| Formula | Space group | System | Functional | Remark | ΔE_sub [eV] |
|---|---|---|---|---|---|
| potassium lead oxide (K₂PbO₃) | #36 | P_O (next to 2 Pb), 1 in every 18 substituted | hybrid DFT (HSE06) | - | 3.91 |
| palladium indium sulfide (Pd₃In₂S₂) | #166 | O_S, 1 in every 8 substituted | DFT (PBEsol) | - | 0.12 |
| Ti-Nb-Zn-Sn compound TiNbZnSn | #47 | Pb_Sn, 1 in every 8 substituted | DFT (r2SCAN) | - | 0.83 |
| scandium osmium telluride (Sc₆OsTe₂) | #189 | I_Te, 1 in every 6 substituted | DFT (r2SCAN) | - | 1.42 |
| chalcopyrite AgAlSe₂ | - | C_Se, 1 in every 16 substituted | MACE-MPA-0 (machine-learned potential) | - | 3.68 |
| magnesium antimonide (Mg₅Sb) | #65 | Li_Mg (site 2 of 3), 1 in every 30 substituted | DFT (r2SCAN) | - | -0.36 |
| Ag-Al compound Ag₂Al | #10 | Hg_Ag (next to 10 Ag and 2 Al), 1 in every 16 substituted | DFT (PBEsol) | - | 0.30 |
| Ga7BAs4Sb4 | Amm2 | Fe substituting for Ga (site 3 of 5), 1 in 14 | DFT (PBEsol) | - | 1.69 |
| magnesium cadmium mercury selenide (Mg₂CdHgSe₄) | #121 | Ga_Hg, 1 in every 4 substituted | BLYP+D3 | doubtful: it includes the strain energy of another functional's geometry | -0.33 |
| silver sulfide (AgS₂) | #69 | Cu_Ag, 1 in every 10 substituted | HSE06+D3(BJ) | doubtful: it includes the strain energy of another functional's geometry | -0.24 |
| hexagonal GaTe | - | P_Te, 1 in every 16 substituted | BEEF-vdW | doubtful: it includes the strain energy of another functional's geometry | 0.88 |
| Cu3SiTe4 | I-42m | Li substituting for Cu (site 2 of 2), 1 in 12 | DFT (PBEsol) | - | -1.03 |